Computed values

With r2SCAN meta-GGA, we obtain for SrCaCo$_4$N$_4$ (I422) (remark: doubtful: the cell and its end members may not have kept one structure) an energy of mixing from SrCo2N2 and CaCo2N2 in the I4/mcm structure of 5.856 meV/atom.
Calculations on the point defect In$_\text{Ge}$ in Ba$_3$GeO$_5$ (P$\bar{4}$3m) (substituted fraction x = 1/4) with HSE06 hybrid DFT yield a calculated gap between filled and empty levels of 0.000 eV, a net spin moment of the cell of 1 μB and a largest spin moment on one atom of 0.211 μB.